When anatase-type SnO2 (space group I41/amd) (-1.2% biaxial strain in the (001) plane) is calculated with r2SCAN meta-GGA (remark: without LO-TO splitting), the highest phonon wavenumber at q = 0 (without LO–TO splitting) is 779 1/cm. Measurements on unstrained SnO2 (rutile, P42/mnm) find a highest zone-centre phonon of 776 cm⁻¹ (B2g Raman).

We ran PET-MAD-S 1.6 (machine-learned potential) on ScGa2Y3N6 (space group No. 8) (remark: without LO-TO splitting) and found that its highest phonon wavenumber at q = 0 (without LO–TO splitting) is 726 1/cm.

When Sn2FeH6 (space group No. 225) is calculated with DFT (PBE) (remark: without LO-TO splitting), the highest phonon wavenumber at q = 0 (without LO–TO splitting) is 1540 1/cm.

When ScTaO4 (space group Cmc21) is calculated with SevenNet-l3i5 (machine-learned potential) (remark: without LO-TO splitting), the highest phonon wavenumber at q = 0 (without LO–TO splitting) is 957 1/cm.

We ran DFT (PBEsol) on ordered CoGe0.25Si0.75 (space group No. 146) (remark: without LO-TO splitting) and found that its highest phonon wavenumber at q = 0 (without LO–TO splitting) is 428 1/cm.

When ferroelectric NaNO2 (ε_[001] = -1.6%, uniaxial) is calculated with DFT (PBEsol) (remark: without LO-TO splitting), the highest phonon wavenumber at q = 0 (without LO–TO splitting) is 1345 1/cm. Experiment gives unstrained NaNO2 (ferroelectric, Imm2) a highest zone-centre phonon of 1320 cm⁻¹ (298 K, nu1 internal mode, A1; only TO frequencies listed).

When GaAsP2S6 (space group No. 146) is calculated with r2SCAN+rVV10 (remark: without LO-TO splitting), the highest phonon wavenumber at q = 0 (without LO–TO splitting) is 550 1/cm.

We ran EAM (force field) on L10 NiFe (space group No. 123) (remark: without LO-TO splitting) and found that its highest phonon wavenumber at q = 0 (without LO–TO splitting) is 512 1/cm.